Computed values

Compound & Space group & System & measured & Method & Remark & Result \\
\hline
ScHf4N4 & I4/m & - & - & DFT-PBEsol & - & shear modulus μ 141 GPa; Young's modulus 350 GPa \\
AgCuHgSnTe4 & I-4 & - & - & r2SCAN+rVV10 & - & cell volume per atom 31.5 Å³ per atom \\
La3Nd2Sn4 & P21/c & (102) surface & - & r2SCAN+rVV10 & - & workfunction 3.39 eV \\
Ca2PO3N (111) & Pnma & - & - & r2SCAN+rVV10 & perhaps lowered by a distortion & surface formation energy 1.23 J/m^2 \\
Lu2GeTe & R-3m & - & - & r2SCAN+rVV10 & - & bulk modulus B_0 69 GPa \\
Li2HfTeO6 & R3 & - & - & r2SCAN+rVV10 & - & ΔH_f -2.38 eV atom⁻¹ \\
BGGS & P1 & - & BaGa2GeS6 (trigonal, R3): density = 3.902 g/cm³ (X-ray density) & DFT-r2SCAN & - & ρ 3.80 g/cm³; energy relative to competing phases -9 meV atom⁻¹; cohesive energy 4.04 eV atom⁻¹ \\
AuSc7B24O48 & C2 & - & - & DFT-r2SCAN & - & ΔH_f -2.74 eV atom⁻¹ \\
ReFe15P64 & C2 & - & - & DFT-r2SCAN & - & ρ 4.39 g/cm³; energy relative to competing phases 43 meV atom⁻¹; cohesive energy 3.99 eV atom⁻¹ \\
TlBO3 & R-3c & (10-14) surface & - & band alignment in G0W0 (on r2SCAN's bands) & - & G₀W₀ ionization energy (IE) of the lowest-energy facet 8.23 eV; E_vac − E_CBM (G0W0, most stable face) 5.63 eV \\
Nb2Co12P7 (12-31) & P-6 & - & - & DFT-r2SCAN & - & surface formation energy 1.96 J/m^2 \\
nitronium tetranitratoaurate (101) & P2_1/c & - & - & r2SCAN+rVV10 & - & surface formation energy 0.25 J/m^2 \\
LiPdGa2 & Fm-3m & - & - & DFT-r2SCAN & - & magnetic moment 0.00 μ_B/atom \\
Ti2CrRh & P4/mmm & (100) surface & - & DFT-r2SCAN & - & workfunction 3.51 eV \\
Cs2ZrO3 & Cmcm & - & - & the study of doping limits (r2SCAN, against HSE06's band edges) & - & upper limit of the Fermi level under n-type doping, measured down from the CBM 0.80 eV \\
Y6In3O & Cmc2_1 & - & - & DFT-r2SCAN & - & ρ 5.43 g/cm³; energy relative to competing phases 105 meV atom⁻¹; cohesive energy 4.46 eV atom⁻¹; density of states at the Fermi level 0.51 per eV per atom \\
BaGa2As2O7 & R32 & - & - & DFT-HSE06 & - & theoretical minimum direct band gap 5.55 eV \\
Hg2Ge2As3P (30-1) & C2 & - & - & r2SCAN+rVV10 & - & surface formation energy 0.67 J/m^2 \\
tetragonal scheelite BiVO4 & I41/a & start: r²SCAN & - & G₀W₀@r2SCAN & - & G0W0-corrected r2SCAN minimum direct band gap 3.57 eV; lowest direct bandgap relative to the fundamental bandgap (one-shot GW from r2SCAN) 0.07 eV \\
CdZn2S3 & C222_1 & - & - & DFT-r2SCAN & - & magnetic moment 0.00 μ_B/atom \\
Co2Ga & Pnma & - & - & DFT-r2SCAN & - & shear modulus μ 68 GPa; Young's modulus 179 GPa \\
Lu2CCl2 & R-3m & - & - & HSE06+D3 & - & magnetic moment 0.00 μ_B/atom \\
Tm4S3 & R-3m & - & - & DFT-r2SCAN & - & ΔH_f -1.88 eV atom⁻¹ \\
TeSe & P1 & - & Se0.5Te0.5 (alloy, P3121): optical gap = 0.75 eV (approximate, nominal composition, optical absorption) & QSGW with the vertex & - & fundamental gap from vertex-corrected quasiparticle self-consistent GW 1.11 eV; minimum direct band gap from QSGW with vertex corrections 1.17 eV \\